Calculated properties

At the HSE06 on r2SCAN geometries level, an O atom (bonded to 2 Ga and 1 Zn; 3.11 Å from the defect) at interstitial H (charge -1; as a hydroxyl; nearest metals Zn at 2.4 Å, Ga at 2.6 Å, In at 2.6 Å, In at 2.7 Å and Ga at 2.9 Å) in a-InGaZnO4 at a low density of 5.24 g/cm³ (remark: such values missed their lab check; a learned potential made the glass; metals trap two of the electrons, and in HSE06 such forms are almost never as stable as charge +1) shows a quadrupole coupling C_Q of ¹⁷O of 4.64 MHz.